GaSb (F-43m) with Al replacing 3.12% of the Ga atoms (5.5×10²⁰ cm⁻³), periodic dopant array, charge state q = 0, cell fixed to the undoped r2SCAN+rVV10 lattice, no SOC | r²SCAN (remark: not checked against measurements) | folding-corrected conduction band slope dE/dk relative to the undoped band's, at the energy one electron per dopant would fill up to 0.99 | conduction-band unfolding weight at the nominal Fermi energy for one electron per impurity 99 % | Al-derived fraction of the conduction band (CB) at the nominal Fermi level for one electron per impurity 0.6 % | projection of the pristine host conduction band onto the atom the dopant replaces, at the Fermi energy assuming one electron per dopant 1.5 %
zinc-blende indium antimonide (F-43m, No. 216), Er on the In site, using elemental reference phases for the atomic chemical potentials | rev-vdW-DF2 with HSE06 band edges (remark: an unsure finite-size correction; the guest's 4f shell is frozen; not checked against measurements) | formation energy for E<sub>F</sub> in the middle of the band gap -0.40 eV | stable charge state q at midgap E<sub>F</sub> 0.00 e
monoclinic HfO2 (P21/c), Be on Hf's site, charge -1, spin 1/2, about C1 symmetry, nucleus: O with 3 Hf at 2.09 to 2.18 Å and 1 O at 2.19 Å, 2.19 Å from the atom with the most spin | DD-PBE0 on HSE06 geometries (remark: this charge is never the stable one) | ¹⁷O isotropic hyperfine coupling constant -53.8 MHz | anisotropic ¹⁷O hyperfine coupling constant b (A∥ = a + 2b) -50.5 MHz | e²qQ/h for ¹⁷O -5.57 MHz | spin density integrated over the atom's Voronoi cell 0.311 electrons
α-gallium oxide, Mn on the Ga site, q = +1, 3 unpaired e⁻, directional avg., excl. free-carrier scattering | HSE06 (partly with r2SCAN force constants) + T-matrix and Boltzmann transport (remark: the same calculation in r2SCAN missed its lab check on dopants that give free carriers; the defect's scattering is probably a little low; leaves out scattering by the defect's spin or reorientation) | k<sub>L</sub> (300 K, defect conc. 1e17 cm⁻³) 14.7 W m-1 K-1 | κ<sub>lat</sub>(300 K) at a defect concentration of 1×10¹⁸ cm⁻³ 14.7 W m-1 K-1 | lattice thermal conductivity κ<sub>l</sub> (300 K, 1e19 defects/cm³) 14.6 W m-1 K-1 | lattice thermal conductivity at 300 K for a defect concentration of 1 × 10²⁰ cm⁻³ 14.2 W m-1 K-1 | lattice thermal conductivity (LTC) with 1 × 10^21 defects/cm^3 at T = 300 K 11.3 W m-1 K-1
O vacancy with added NH near the interface of monoclinic HfO<sub>2</sub>(001) on amorphous SiO<sub>2</sub>, 0.7 Å from interface 1 in m-HfO<sub>2</sub> | HISS (remark: one site in one model; the passivant doesn't stay bonded at the defect; includes a wider rearrangement of the stack; not checked against measurements) | binding energy (positive if bound) relative to a free NH radical (Fermi level at the VBM of monoclinic HfO2) 7.09 eV
(0001)-oriented β-Si<sub>3</sub>N<sub>4</sub> with 6.0 NH<sub>2</sub> and 6.0 NH surface species per nm², band of the Hf-N stretch of NH2 bonded to Hf (mixed with the rock of CH3 bonded to N; 2 modes per cell) at the reacting site before the step N-Hf(NH2)(NMe2)2* + NH3 → N-Hf(NH2)2(NMe2)* + HNMe2 (earlier: Hf(NMe2)4 binds at N-H and loses NMe2 as HNMe2, then NH3 replaces the grafted group's NMe2 with NH2, releasing HNMe2), cell covering 1.5 square nanometres | GGA-PBEsol (remark: not checked against measurements; less sure, as it couples to atoms that were held) | surface-normal component of the infrared intensity per cell 15 km/mol
Si–N bond cleavage in water of the SiRN model cluster Si(SiH<sub>3</sub>)<sub>2</sub>(NH<sub>2</sub>)–NHSiH<sub>3</sub> by H<sub>3</sub>PO<sub>4</sub>, extra explicit waters: 3, etchant: 1 M, mechanism: associative | LC-ωPBE-D3(BJ)/SMD//B3LYP-D4 (remark: this method missed its lab check; the change with temperature is unreliable; rough, as its top isn't a saddle; ωB97M-V's Si-N barriers are far below those from measured etch rates) | base-10 logarithm of the per-bond Eyring rate in s⁻¹ at 80 °C and an etchant concentration of 1 mol L⁻¹ 9.0 | base-10 logarithm of the per-bond Eyring rate in s⁻¹ at 160 °C and an etchant concentration of 1 mol L⁻¹ 7.9
Si(111)–SiO<sub>2</sub> interface model 2, O atom (bonded to 2 Si at 1.62 to 1.65 Å with an angle of 139°; 4.0 Å from the defect's centre; at the interface) at a Si dangling bond (backed by three Si, a centre of the Pb family) (charge +1; 2.0 Å into the Si from the interface) in a stack | HSE06 ΔSCF (remark: atoms' shifts narrowly missed their lab check; one small model of the interface) | O 1s core-level shift relative to the same atom in the defect-free structure 0.35 eV
Al-site In near the a-Al<sub>2</sub>O<sub>3</sub>/a-In<sub>3</sub>GaZn<sub>2</sub>O<sub>8</sub> interface, 4-coordinated site (all O) in amorphous Al<sub>2</sub>O<sub>3</sub>, 2.3 Å away from interface 1 | HSE (remark: one site in one model) | total spin magnetization in charge state 0 0.00 μ_B | d<sub>min</sub> of the In atom (bond to O, q = 0) 2.001 Å | atomic charge of In in the intrinsic atomic orbital basis, charge state 0 1.31 e
bare (-111) surface of the monoclinic polymorph of ZrO<sub>2</sub>, ordered monolayer of the carboxylic acid C12H24O2 (R-COOH → RCOO* + H*, R = undecyl, H* on a surface anion), Γ = 2.25 molecules nm⁻², 1/cell | r2SCAN+rVV10 on rev-vdW-DF2 geometries (remark: this kind of calculation missed its lab check; such changes were mostly too negative) | work function shift ΔΦ on coating (vacuum-level step, excluding band bending) -1.15 eV
cubic Sc2O3 (Ia-3), interstitial Ge, in the lowest form on its migration path | DD-r2SCAN (remark: not checked against measurements) | relaxation volume at charge +4, Fermi level at the top of the valence band 11.8 Å³ | relaxation volume of the defect with charge +4, electron chemical potential at the CBM 17.0 Å³
NH<sub>2</sub>NH adsorbate on Rh(111) predosed with 1.3 hfac per square nanometre, 1.57 nm² cell, hfac: hexafluoroacetylacetonate | RPBE//rev-vdW-DF2 (remark: the same calculation in rev-vdW-DF2 missed its lab check on clean surfaces) | formation energy relative to NH<sub>3</sub>(g) and H<sub>2</sub>(g) 1.15 eV